Simulation summary

## Cl1 Nb1 O2 (P2_1/m)
optB86b-vdW results
enthalpy of formation: -2.41 eV/atom